Calculated properties

Crystal & Space group & Method & Formation energy [eV per atom] \\
\hline
EuHAt & P4/nmm & r2SCAN+rVV10 & -1.21 \\
YbNi$_5$Si$_3$ & Pnma & r2SCAN meta-GGA & -0.66 \\
LaFeCuSi$_2$ & I$\bar{4}$m2 & r2SCAN meta-GGA & -0.54 \\
C$_{13}$H$_{12}$N$_2$O$_2$ & P$\bar{1}$ & r2SCAN+rVV10 & -0.05 \\
LaMnIrSi$_2$ & I$\bar{4}$m2 & r2SCAN meta-GGA & -0.90 \\
W$_2$Mn$_3$Si & R$\bar{3}$m & r2SCAN meta-GGA & -0.14 \\
Ir$_5$Pt & Cmmm & r2SCAN meta-GGA & 0.05 \\
Ba$_2$Pd$_6$GaAs & R$\bar{3}$m & r2SCAN meta-GGA & -0.71 \\
Sc$_2$CoAg & P4/mmm & r2SCAN meta-GGA & -0.32 \\
La$_2$Al$_2$GeS$_8$ & Cmc2$_1$ & r2SCAN meta-GGA & -1.58 \\
NaLiPaS3 & P21/m & r2SCAN meta-GGA & -1.71 \\
Sc2NiPd & P4/mmm & r2SCAN meta-GGA & -0.67 \\
La2NiPt3In2 & P3m1 & r2SCAN meta-GGA & -0.86 \\
RbCdSnCl$_5$ & C2/c & r2SCAN+rVV10 & -1.51 \\
MnNi$_5$Sb & P4/mmm & r2SCAN meta-GGA & -0.09 \\
Na$_2$CeInS$_4$ & P2/m & r2SCAN meta-GGA & -1.55 \\